Computed values

According to vdW-DF, Sr2P(11-20) surface in R-3m (t_film = 8.9 Å) (remark: doubtful: it includes the strain energy of another functional's geometry) has a surface formation energy of 0.64 J/m².